Q: What does DFT-PBEsol give for the (010) surface of Hf2Nb2CN2 in Imm2 (11.2 Å film)?
A: The work function is 3.35 eV.

Task: estimate the DFT (r2SCAN) result for Ti substituting for Hf (Ti_Hf) in Al₂CoHf in P4/mmm (1 in every 8 substituted) (remark: doubtful).
Answer: total spin moment per cell 7.015 μ_B

Task: estimate the OFR2 result for Pb substituting for In (Pb_In) in SnIn in P-6m2 (1 in every 18 substituted) (remark: doubtful).
Answer: density of states N(E) averaged over approximately E_F ± 0.4 eV 0.498 states/eV per atom

Q: What does DFT (r2SCAN) give for BeZn3Se2S2 in Cmm2?
A: The formation energy per atom is -0.94 eV/atom.

Q: What does r2SCAN+D3(BJ) give for Sb substituting for Se (site 7 of 8) in HfZrSn2Se8 in P3m1 (1 in 32)?
A: The unit cell dimension a is 3.799 Å, the length of lattice vector c is 24.78 Å, the ⟨d⟩ from the doped site to its 3 NNs is 2.921 Å and the volume change per atom is -0.155 %.

Q: What does DFT-PBEsol give for PdZrSb in Pnma?
A: The formation energy per atom is -0.80 eV/atom.

Q: What does WC give for Nb₂Zr₃N₅ in C2/m (remark: doubtful: it includes the strain energy of another functional's geometry)?
A: The formation energy per atom is -1.85 eV/atom.

Q: What does rVV10 give for Cd substituting for Cu (site 2 of 3) in CoNi3Cu4 in P4mm (1 in 16)?
A: The density of states N(E) averaged over approximately E_F ± 0.4 eV is 0.881 states/eV per atom, the spin polarization near E_F is -52.21 %, the total spin moment per cell is 11.78 μ_B and the largest atomic spin magnetic moment is 1.598 μ_B.

Task: estimate the r2SCAN+D3(BJ)-ATM result for AlCu₄Sc₅ in P4/mmm.
Answer: formation energy per atom -0.34 eV/atom

Q: What does hybrid DFT (HSE06) give for a neutral Te vacancy (site 5 of 9) in Zn10STe9 in P1 (40-atom cell)?
A: The average outward breathing displacement of the defect's nearest neighbours is -0.108 Å and the maximum host-atom displacement Δr_max is 0.912 Å.

Task: estimate the DFT-PBEsol result for Cd substituting for Si (Cd_Si) (site 3 of 7) in 21R-SiC (with 4.76% cadmium) (remark: doubtful: the cell isn't fully relaxed).
Answer: total spin moment per cell 0.880 μ_B and largest atomic spin magnetic moment 0.110 μ_B

Task: estimate the TM result for NbTe₂Se in Pm (remark: doubtful: it includes the strain energy of another functional's geometry).
Answer: formation energy per atom -0.48 eV/atom